Simulation summary

Calculations on As2Au3CsK2 (R-3m, #166) with r²SCAN+rVV10 yield a field gradient Vzz (Cs) of -6.29 ×10²¹ V/m², a field gradient's asymmetry (Cs) of 0.00, a quadrupole coupling size (Cs) of 0.522 MHz, a highest NQR line (Cs) of 0.112 MHz, a field gradient Vzz (K) of 0.79 ×10²¹ V/m² and a field gradient's asymmetry (K) of 0.00. Calculations on Ca5(BO3)3F (Cm) with r²SCAN yield a field gradient Vzz (F) of 0.84 ×10²¹ V/m² and a field gradient's asymmetry (F) of 0.42.